First-principles data

At the optB86b-vdW level, a 4-layer stack of BN in Ab Ca Ab Ba stacking (stacking listed bottom to top, anions in uppercase) (remark: not checked against measurements; this method probably binds layers somewhat too strongly) shows an interlayer binding energy per van der Waals gap of 25.28 meV Å⁻².
At the LDA level, 6-layer MoS₂ with AbA BcB CaC AbA CaC BcB stacking (stacking listed bottom to top, anions in uppercase) (remark: not checked against measurements; the LDA lacks long-range dispersion) shows an interlayer binding energy per van der Waals gap of 12.57 meV Å⁻².
According to optB86b-vdW, an antiparallel bilayer of GaSe-type AlS sliding from AbbA BaaB to AbbA CbbC stacking (stacking listed bottom to top, anions in uppercase) (remark: not checked against measurements; this method probably binds layers somewhat too strongly) has an interlayer binding energy (in AbbA BaaB stacking) of 19.64 meV/Å², a sliding barrier per unit cell out of AbbA BaaB stacking of 12.42 meV per unit cell, a sliding barrier per area (out of AbbA BaaB stacking) of 1.130 meV/Å² and an interlayer sliding barrier from the AbbA CbbC stacking of 10.97 meV per unit cell.
At the optB86b-vdW level, single-layer BN stacked on polar single-layer In₂Te₃ with the α-In₂Se₃ structure (√3×√3 on 1×1 cells, rotated by 30°, the polar layer strained to fit, the polar layer's dipole towards BN, which lies on its fourfold side) (remark: not checked against measurements; sensitive to the choice of valence shells) shows a binding energy per area between adjacent layers of 16.73 meV Å⁻² and a van der Waals gap (distance between facing atomic planes) of 3.570 angstrom.